DFT results

formula & symmetry & system & functional & remark & result \\
\hline
Pt5Ag & Cmmm & (100) surface, 7.9 Å film & GGA-PBEsol & - & vacuum work function 5.5 eV \\
GdSi & - & (010)-oriented film, film thickness ~8 Å & r²SCAN & - & net magnetic moment μ 3.8 μ_B/atom \\
Cu$_5$Sb & C2/m & - & GGA-PBEsol & - & B$_0$ 132 GPa \\
MgCu$_2$In & P6$_3$/mmc & neutral Mg$_{\mathrm{Cu}}$ center, 32 atoms per supercell, pure elements as reference & HSE & doubtful: it includes the strain energy of another functional's geometry & defect formation enthalpy ΔH$_f$ 0.6 eV \\
KV$_2$Br$_3$Cl$_3$ & Cm & - & HSE & - & net magnetic moment μ 0.6 μ_B/atom \\
Pd$_6$CuAs & I4/mmm & - & PBEsol+DMFT & - & max. long-lived d moment (PM state) 0.041 μ_B; largest instantaneous d-shell magnetic moment 0.703 μ_B; quasiparticle mass enhancement 1.071 \\
IrGe2 & Fm-3m & (110) surface, 12.5 Å film & r²SCAN & - & γ$_{surf}$ 1.1 J m-2 \\
YScO$_3$ & R3 & Pb$_{\mathrm{Sc}}$ center (site 2 of 2), 1 of 8 replaced & GGA-PBEsol & - & net spin magnetic moment per cell 1 μ_B; highest spin moment of any atom 0.168 μ_B \\
Hf3Zr2S8Te2 & P-3m1 & neutral Zr-on-Hf antisite (site 2 of 2), 45-atom cell, from the pure elements & HSE06+D3(BJ) & doubtful: it includes the strain energy of another functional's geometry & defect formation enthalpy ΔH$_f$ 0.0 eV \\
RuCo$_2$Ni$_2$ (100) surface & C2/m & t$_{film}$ = 3.6 Å & GGA-PBEsol & - & vacuum work function 5.0 eV \\
ordered PbS$_{0.25}$Se$_{0.5}$Te$_{0.25}$ (11-20) surface & R3m & t$_{film}$ = 10.8 Å & GGA-PBEsol & - & ionization potential (IP) 4.6 eV \\
Zr5AlSn3 & P63/mcm & neutral Zr vacancy (7-fold site), 36-atom cell & r²SCAN & - & average nearest-neighbor outward relaxation at the defect site -0.174 Å; maximum host-atom displacement Δr$_{max}$ 0.339 Å \\